{"compound": "ilmenite-type sodium niobate", "space_group": "R3̄", "system": "+2% biaxial strain in the (0001) plane, other dimensions held", "method": "DFT-PBEsol", "remark": "without LO-TO splitting", "highest zone-center phonon frequency [cm⁻¹]": 759}